crystal & symmetry & system & theory & remark & result \\
\hline
rhombohedral ordered Cd0.75Zn0.25S & R-3m & at a pressure of 4 GPa & PBEsol+D3 & doubtful: the gap is so narrow that the bands may be crossed or inverted & computed smallest direct gap 0.091 eV \\
InS & P63/mmc & at 4 GPa & HSE06+D3 & - & change in volume -10.63 % \\
orthorhombic Y2Al3 & Cmcm & - & DFT-PBEsol & - & density of states within about 0.2 eV of the Fermi level 0.752 states/eV per atom; shear modulus (Hill average) 52.31 GPa; Young's modulus (Hill average) 126.4 GPa; Poisson's ratio (Hill average) 0.209; longitudinal speed of sound in a polycrystal 5.986 km/s; transverse speed of sound in a polycrystal 3.632 km/s \\
monoclinic Mg2CdZnO4 & Pm & +0.8% uniaxial deformation along [100] & DFT-PBEsol & - & longest distance from Mg to its first shell of neighbours 2.024 Å; mean transverse strain -0.276 % \\
orthorhombic ordered SnSe0.4Te0.6 & Immm & - & PET-OMat-S (machine-learned potential) & - & formation energy -0.34 eV per atom \\
rhombohedral C4Cl3CoO4Si & R3 & +1.5% strain along [11-20], no Poisson relaxation & r²SCAN+rVV10 & - & energy relative to the unstrained cell 0.208 meV/atom; uniaxial stress, positive in tension 0.229 GPa \\
monoclinic Ni8Sn3 & C2/m & - & DFT-PBEsol & - & lowest optical phonon at the zone centre (negative if imaginary) 73.01 cm⁻¹ \\
monoclinic Mn2CoS2O4 & Cm & - & PBEsol+SOC & - & density of states within about 0.2 eV of the Fermi level 0.377 states/eV per atom; largest spin moment on one atom 2.786 μB; largest orbital moment on one atom, in size 0.024 μB \\